Calculated properties

Q: What does GGA-PBE give for NaBiZr2O6 [C2/m, #12]?
A: The average distance between each Zr atom and its closest neighbour is 1.883 Å.

Task: estimate the PBE+D3(BJ) result for Nb substituting for Sn (site 2 of 3) in Sn3S2Se4 [P3m1] (1 in 12) (remark: doubtful).
Answer: substitution energy -1.17 eV

Q: What does vdW-DF-C09 give for a zirconium atom occupying a niobium lattice site (Zr_Nb) in AlB2-type NbB2 (1 out of 8)?
A: The density of electronic states g(E) within roughly 0.4 eV on either side of the Fermi level is 0.326 states/eV per atom.

Task: estimate the AM05 result for a neutral phosphorus interstitial (P_i) in MoP [P3m1, #156] (36-atom cell, P-rich growth conditions) (remark: doubtful: it includes the strain energy of another functional's geometry).
Answer: formation enthalpy 4.02 eV

Task: estimate the r²SCAN result for the neutral boron vacancy (V_B) (next to 2 B, 3 Fe and 4 Ni) in FeNiB2 [Pmn21, #31] (periodic cell with 32 atoms).
Answer: density of electronic states g(E) within roughly 0.4 eV on either side of the Fermi level 0.505 states/eV per atom, spin polarization near the Fermi level -20.72 %, total spin moment per cell 9.442 Bohr magnetons and largest local spin magnetic moment μ_spin 1.911 Bohr magnetons

Task: estimate the GGA-PBEsol result for monoclinic LiYO2(0 1 0) (9.1 Å thick).
Answer: nearest-neighbor distance averaged over all atoms 1.953 Å, slab thickness d between the centres of the outermost atoms 7.355 Å and minimum nearest-neighbour distance 1.826 Å

Q: What does GGA-PBE give for lithium at a substitutional site (Li_C) in a sheet of C (3.12% Li-doped) (remark: doubtful: the moment doesn't fit the electron count, so bands are partly filled on this k-mesh)?
A: The total spin moment per cell is 2.555 Bohr magnetons and the largest local spin magnetic moment μ_spin is 0.244 Bohr magnetons.

Q: What does GGA-PBEsol give for Co2NiSi6 [I4/mmm, #139] (remark: doubtful: it includes the strain energy of another functional's geometry)?
A: The formation enthalpy is -0.51 eV per atom.

Task: estimate the GGA-PBEsol result for the (11-20) surface of CdHgS2 [P3m1] (4.1 Å film).
Answer: surface energy γ 0.27 J/m2

Q: What does r²SCAN give for a platinum atom occupying an iron lattice site (Pt_Fe) (12-fold site) in Fe2As [P4/nmm, #129] (1 out of 16)?
A: The substitution energy is -0.12 eV.

Q: What does GGA-PBEsol give for a neutral cesium interstitial (Cs_i) in cubic perovskite CsHgCl3 (periodic cell with 40 atoms)?
A: The calculated electronic gap between occupied and empty levels is 0.000 eV.

Q: What does WC give for α-LiGaO2(11-20) [R-3m, #166] (5.8 Å thick)?
A: The electron affinity is 3.49 eV.